formula; space group; case; functional; remark; surface energy [J/m2]; measured
Sc3In2N5; Immm; (010)-oriented surface, slab thickness = 6.9 Å; PBE; -; 0.94; -
α-GeTe; R3m; (11-20) surface, 10.4 Å film; MACE-MPA-0 (machine-learned potential); -; 0.31; -
Ga2Te5; I4/m; (100)-oriented surface, slab thickness = 3.9 Å; SevenNet-l3i5 (machine-learned potential); -; 0.13; -
hexagonal MoP; -; (11-20)-oriented surface, slab thickness = 11.2 Å; PBE; doubtful: it includes the strain energy of another functional's geometry; 2.45; -
BaZrS3; P3m1; (11-20) surface, 8.9 Å film; PET-OMat-S (machine-learned potential); -; 0.04; -
hcp Co; P6_3/mmc; (10-10)-oriented surface, slab thickness = 8.6 Å; SevenNet-l3i5 (machine-learned potential); -; 2.05; Co (β (HCP), P63/mmc): mean surface energy 2.1 J/m²
rock-salt MgSe; -; (110)-oriented surface, slab thickness = 3.9 Å; MACE-MPA-0+D3(BJ) (machine-learned potential); -; 0.76; -
Cd2PI; R3m; (11-20)-oriented surface, slab thickness = 8.7 Å; PBE+D3; -; 0.39; -
Ta2O5; Pmmn; (010)-oriented surface, slab thickness = 6.6 Å; revPBE; doubtful: it includes the strain energy of another functional's geometry; 0.54; -
ZrSnS4; Imma; (110)-oriented surface, slab thickness = 7.6 Å; LDA; -; 0.51; -
TiNbO4; Cmmm; (100)-oriented surface, slab thickness = 9.9 Å; PBE; doubtful: it includes the strain energy of another functional's geometry; 0.75; -
TiMo; Cmmm; (010) surface, 14.0 Å film; PET-OMat-S (machine-learned potential); -; 1.95; -